Computed values

Q: What does HSE06 on r2SCAN geometries give for an O atom (bonded to 1 Ga and 2 Zn; to 1 Ga and 3 Zn without the defect; 3.53 Å from the defect) at interstitial H (charge +1; as a hydroxyl; nearest metals Zn at 2.3 Å, Zn at 2.6 Å, Zn at 2.6 Å, In at 2.7 Å and In at 2.8 Å) in amorphous mixed oxide of indium, gallium and zinc in the atomic proportions 1:1:2 (remark: such values missed their lab check; a learned potential made the glass)?
A: The NQCC C_Q for ¹⁷O is -5.81 MHz.

Task: estimate the r2SCAN+rVV10 result for a loss peak (mostly the C-H stretch of CH3 bonded to N; the 3rd highest in wavenumber of 3 such) in the infrared difference spectrum (after less before, reacting groups only, field normal to the surface, 20 cm-1 line width) of the step NMe2* + H* → HNMe2 (earlier: HNMe2 dissociates at a bond to H) on bare Ru(0001) surface (1.0 nm² per periodic cell) (remark: not checked against measurements; the product may have lower forms).
Answer: loss of infrared intensity per cell, expressed as that of a single line of equal height 10 km/mol

Q: What does optB88-vdW//rev-vdW-DF2 give for SiHCl2 adsorbed on Ru/Si-terminated CsCl-type RuSi(110) (remark: the same calculation in rev-vdW-DF2 missed its lab check)?
A: The ΔEf (vs. HCl(g), SiH₄(g), H₂(g)) is -3.05 eV.

Q: What does r2SCAN+rVV10 give for Ruddlesden-Popper Sr4Zr3O10 (stress-free, space group P21/c, the ideal Ruddlesden-Popper cell's axes a ≤ b) (remark: the Ruddlesden-Popper cell can't hold tilts that may lower it)?
A: The a-axis lattice constant is 4.107 angstrom, the unit-cell dimension b is 4.107 angstrom, the unit cell parameter c is 29.092 angstrom and the cell volume per formula unit is 245.33 Å3.

Task: estimate the harmonic transition-state theory on rev-vdW-DF2 result for the decomposition of adsorbed SiI₂OC(CH₃)(CHC(CH₃)(O)) to adsorbed SiIOC(CH₃)(CHC(CH₃)(O)) and an adsorbed iodine atom on the silicon-terminated (011) surface of IrSi (indexed with b < a < c) (remark: this method missed its lab check on barriers).
Answer: base-10 logarithm of the forward reaction rate constant in s⁻¹ at 200 °C 10.9, base-10 logarithm of the forward reaction rate constant in s⁻¹ at 300 °C 11.2, base-10 logarithm of the forward reaction rate constant in s⁻¹ at 400 °C 11.5 and log10 of the reverse rate constant in s⁻¹ at 300 °C, per site at unit coverages 5.1

Q: What does HISS give for P on the O site (P_O) in α-quartz silica (P3₂21) (spin state with total moment 1 μB for defect charge 0 and 0 μB for defect charge -1) (remark: such barriers missed their lab check, and real ones can be far lower)?
A: The Eb,n (classical, CC diagram, q = 0 before capture) is 1.27 eV and the Marcus barrier for electron capture in charge state 0 is 1.20 eV.

Task: estimate the r2SCAN+rVV10 + harmonic transition-state theory on rescaled r2SCAN geometries and vibrations result for interstitial O (Oᵢ) diffusion in tantalum nitride (P6̄2m) (O kicks out N and occupies its site en route, parallel to [001], the direction of fastest transport) (remark: not checked against measurements; a lower path may have been missed).
Answer: log10 of the diffusion coefficient in m²/s at 100 °C -73.2, log10 of the diffusion coefficient in m²/s at 400 °C -42.9, log10 of the diffusion coefficient in m²/s at 800 °C -28.8, Arrhenius activation energy Ea of diffusion at 400 °C 5.04 eV and log10 D0 (D0 in m²/s, T = 400 °C) -5.2

Q: What does r2SCAN-D4/SMD//B3LYP-D4 give for the aqueous cleavage of the Ga-P bond of GaCl2(H2O)-PH2 (a cluster model of GaP) by HF (3 further explicit waters, etchant at 1 mol/L, an alternative to the lowest path found, a path on which the metal first binds the new group) (remark: this method missed its lab check; the metal has fewer neighbors than in many solids, so may react far more easily than its film; the metal may hold too few waters; ωB97M-V's barriers on metals are below measured ones)?
A: The maximum Gibbs energy rise from the reactants or any minimum to a later transition state at 25 °C is 30.4 kJ mol⁻¹.

Task: estimate the rev-vdW-DF2 result for an adlayer of atomic N on Al-terminated Al3Ti(110) (1.4 nm² cell) (remark: lies above a mixture of thinner and denser layers in rev-vdW-DF2).
Answer: φ (coverage 2.1 nm⁻²) 4.24 eV and φ (coverage 4.3 nm⁻²) 4.28 eV

Q: What does r2SCAN on r2SCAN+rVV10 geometries give for a surface O atom (bonded to 3 La, and to Hf of the adsorbate; 0.5 Å above the adsorbate-free surface's top heavy atom) beside the adsorbed product of the step Hf(NMe2)4 → Hf(NMe2)3* + NMe2* on bare hexagonal La2O3(0001) (coverage 0.83 per nm²) (remark: the product may have lower forms; a little less sure, as it converged slowly)?
A: The Bader charge of O with the core hole (hole charge included) is -0.85 e.

Q: What does r2SCAN meta-GGA give for Al on Zr's site next to interstitial H in monoclinic ZrO2 (P21/c) (charge 0) (remark: such values missed their lab check, which had only other elements)?
A: The Zr 3d initial-state CLS (binding-energy scale, perfect-crystal reference) of one atom at a distance of 3.1 Å from the defect centre is -0.07 eV, the Zr 3d initial-state CLS (binding-energy scale, perfect-crystal reference) of one atom at a distance of 3.3 Å from the defect centre is 0.23 eV, the Zr 3d binding energy shift from the defect-free crystal in the initial-state approximation, for one atom 3.8 Å from the defect centre (lower value of 2 site types at this distance) is -0.17 eV and the initial-state chemical shift of the zirconium 3d binding energy, referenced to the perfect lattice, for the atom with the higher value of 2 distinct kinds lying 3.8 Å from the centre of the defect is -0.01 eV.

Task: estimate the PBEsol (partly with r2SCAN force constants) + T-matrix and Boltzmann transport result for Si on the Zn site (Si_Zn) in wurtzite zinc oxide (P6₃mc) (defects of charge +2 at 1×10²⁰ cm⁻³, 300 K, single-mode relaxation time approximation, no scattering by free electrons or holes) (remark: the same calculation in r2SCAN missed its lab check on dopants that give free carriers; the defect's scattering is probably a little low).
Answer: phonon frequency f_50 at 50% of the accumulated κph 1.8 THz and phonon mean free path at 50% cumulative thermal conductivity 150 nm